First-principles data

At the HSE06 level, an Au interstitial in 2H-MoSe₂ (remark: a lower state may be missing; a further charge may be stable; this method missed its lab check) shows a highest stable charge state of 1 e and a lower end of the stable charge-state range of -1 e.
According to RPBE + dilute-defect thermodynamics, Al₆Re (Cmcm) (0.2 atomic percent excess rhenium) (remark: the same calculation in r2SCAN missed its lab check on diffusion in compounds; a lower path may exist; may depend on the cell's size) has an effective activation energy for divacancy-mediated diffusion along the b axis at 300 °C (formation + migration) of 6.45 eV.